Computed values

formula & space group & case & method & remark & result \\
\hline
orthorhombic Hg3SSeTe & Imm2 & point defect P_S, substitution level 1/5 & HSE06 & doubtful & total magnetic moment per cell 0.250 Bohr magnetons; highest spin magnetic moment among all atomic sites 0.043 Bohr magnetons \\
monoclinic B6As5Sb & Pm & neutral point defect V_As (site 1 of 5), 48-atom supercell & TASK & - & total magnetic moment per cell 1.011 Bohr magnetons; highest spin magnetic moment among all atomic sites 0.328 Bohr magnetons \\
monoclinic YNbO4 & P2/c & neutral point defect Nb_Y, 24-atom supercell & WC & - & total magnetic moment per cell 2 Bohr magnetons; highest spin magnetic moment among all atomic sites 0.801 Bohr magnetons \\
RbInMo2O8 & P-3m1 & neutral Rb interstitial, 36-atom cell & r²SCAN & - & total magnetic moment per cell 1 Bohr magnetons; highest spin magnetic moment among all atomic sites 0.098 Bohr magnetons \\
two-layer pseudowollastonite (CaSiO3) & - & point defect Ta_Ca (site 2 of 2), substitution level 1/6 & r²SCAN+D3(BJ) & - & total magnetic moment per cell 3 Bohr magnetons; highest spin magnetic moment among all atomic sites 1.478 Bohr magnetons \\
BaSbAsO6 & P312 & neutral H interstitial, 27-atom cell & r²SCAN+D4 & - & total magnetic moment per cell 1 Bohr magnetons; highest spin magnetic moment among all atomic sites 0.199 Bohr magnetons \\
orthorhombic LaAsS & Pnma & point defect P_S, substitution level 1/8 & N12 & doubtful: the moment doesn't fit the electron count, so bands are partly filled on this k-mesh & total magnetic moment per cell 0.654 Bohr magnetons; highest spin magnetic moment among all atomic sites 0.133 Bohr magnetons \\
orthorhombic Al7P6As & Imm2 & neutral point defect Al_P (site 2 of 3), 28-atom supercell & r²SCAN & doubtful: the moment doesn't fit the electron count, so bands are partly filled on this k-mesh & total magnetic moment per cell 1.333 Bohr magnetons; highest spin magnetic moment among all atomic sites 0.223 Bohr magnetons \\
triclinic Ba2LaRuO6 & P-1 & point defect Zr_Ru, substitution level 1/4 & r²SCAN & not the ground state & total magnetic moment per cell 8 Bohr magnetons; highest spin magnetic moment among all atomic sites 1.627 Bohr magnetons \\
beta-CdC2O4 & - & point defect P_C, substitution level 1/8 & r²SCAN+D3(BJ) & - & total magnetic moment per cell 1 Bohr magnetons; highest spin magnetic moment among all atomic sites 0.181 Bohr magnetons \\
triclinic La6OsI10 & P-1 & neutral point defect Os_i, 34-atom supercell & r²SCAN+D3(BJ)-ATM & - & total magnetic moment per cell 2 Bohr magnetons; highest spin magnetic moment among all atomic sites 0.156 Bohr magnetons \\
hexagonal In2AlN3 & P6_3mc & neutral point defect V_Al, 48-atom supercell & r²SCAN+D3(BJ)-ATM & - & total magnetic moment per cell 3 Bohr magnetons; highest spin magnetic moment among all atomic sites 0.709 Bohr magnetons \\
trigonal W3VS5Se3 & P3m1 & neutral point defect v_Se (site 1 of 3), 36-atom supercell & LDA & doubtful: the smearing may have much effect on the result & total magnetic moment per cell 0.007 Bohr magnetons; highest spin magnetic moment among all atomic sites 0.001 Bohr magnetons \\
monoclinic B8PAs6Sb & Cm & neutral point defect V_As (site 4 of 6), 32-atom supercell & MS-PBEl & - & total magnetic moment per cell 1 Bohr magnetons; highest spin magnetic moment among all atomic sites 0.181 Bohr magnetons \\
orthorhombic Hg3Zn3S4Se2 & Pmm2 & point defect Sb_S (site 1 of 4), substitution level 1/8 & r²SCAN & doubtful: the moment doesn't fit the electron count, so bands are partly filled on this k-mesh & total magnetic moment per cell 0.501 Bohr magnetons; highest spin magnetic moment among all atomic sites 0.117 Bohr magnetons \\
Sr2MnSi2O7 melilite & - & neutral point defect Cu_i, 48-atom supercell & PBEsol & - & total magnetic moment per cell 19 Bohr magnetons; highest spin magnetic moment among all atomic sites 4.039 Bohr magnetons \\
PoI4 & P-1 & Se substituting for I (2-fold site), 1 in 24 & r²SCAN+D4 & - & total magnetic moment per cell 1 Bohr magnetons; highest spin magnetic moment among all atomic sites 0.491 Bohr magnetons \\
trigonal ZrRuI6 & P31m & neutral point defect Zr_I (site 2 of 2), 24-atom supercell & r²SCAN+rVV10 & doubtful & total magnetic moment per cell 1 Bohr magnetons; highest spin magnetic moment among all atomic sites 0.752 Bohr magnetons \\
BeZnI4 & I222 & Cu substituting for Zn, 1 in 8 & r²SCAN+D3(BJ) & - & total magnetic moment per cell 1 Bohr magnetons; highest spin magnetic moment among all atomic sites 0.378 Bohr magnetons \\
chalcopyrite CuGaS2 & - & point defect Sc_Cu, substitution level 1/10 & r²SCAN+rVV10 & doubtful & total magnetic moment per cell 1.926 Bohr magnetons \\
rhombohedral Ca2BiTaO6 & R-3 & point defect Zr_Bi, substitution level 1/4 & r²SCAN & doubtful: the moment doesn't fit the electron count, so bands are partly filled on this k-mesh & total magnetic moment per cell 0.852 Bohr magnetons; highest spin magnetic moment among all atomic sites 0.045 Bohr magnetons \\
cubic RuPd7 & Fm-3m & point defect Mn_Ru, substitution level 1/4 & HSE06 & doubtful & total magnetic moment per cell 15.34 Bohr magnetons \\
H2FePO5 & C2/c & N substituting for O (next to 2 H), 10% N & LDA & not the ground state & total magnetic moment per cell 9 Bohr magnetons; highest spin magnetic moment among all atomic sites 3.924 Bohr magnetons \\
Al3P2As & P-4m2 & neutral Al-on-As antisite, 48-atom cell & r²SCAN & doubtful: the moment doesn't fit the electron count, so bands are partly filled on this k-mesh & total magnetic moment per cell 0.667 Bohr magnetons; highest spin magnetic moment among all atomic sites 0.127 Bohr magnetons \\
rhombohedral KNbO3 & - & point defect Zn_Nb, substitution level 1/7 & r²SCAN+D3(BJ)-ATM & - & total magnetic moment per cell 3 Bohr magnetons; highest spin magnetic moment among all atomic sites 0.206 Bohr magnetons \\
orthorhombic HfSnO4 & Pmmm & point defect Bi_Hf (site 2 of 2), substitution level 1/4 & PBEsol & doubtful & total magnetic moment per cell 0.347 Bohr magnetons; highest spin magnetic moment among all atomic sites 0.056 Bohr magnetons \\
cubic Ni2SiO4 & Fd-3m & point defect Na_Si, substitution level 1/8 & r²SCAN & - & total magnetic moment per cell 29 Bohr magnetons; highest spin magnetic moment among all atomic sites 1.681 Bohr magnetons \\
hexagonal PuSi2 & P6/mmm & neutral point defect V_Si, 36-atom supercell & HSE06 & not the ground state; doubtful & total magnetic moment per cell 60.6 Bohr magnetons \\
tetragonal Zr3TiO8 & I-42m & neutral point defect V_Zr (8-fold site), 24-atom supercell & PBEsol & doubtful: the cell isn't fully relaxed & total magnetic moment per cell 4 Bohr magnetons; highest spin magnetic moment among all atomic sites 0.431 Bohr magnetons \\
monoclinic Sr2CeIrO6 & P2_1/c & neutral point defect Sr_Ir, 40-atom supercell & HSE12s & - & total magnetic moment per cell 5 Bohr magnetons; highest spin magnetic moment among all atomic sites 1.281 Bohr magnetons \\
triclinic SrGe2O5 & P-1 & neutral point defect V_Ge (site 3 of 3), 48-atom supercell & r²SCAN+rVV10 & - & total magnetic moment per cell 2 Bohr magnetons; highest spin magnetic moment among all atomic sites 0.703 Bohr magnetons \\
orthorhombic Bi2Fe4O9 & Pbam & point defect Mg_Bi, substitution level 1/4 & r²SCAN & not the ground state & total magnetic moment per cell 39 Bohr magnetons; highest spin magnetic moment among all atomic sites 4.030 Bohr magnetons \\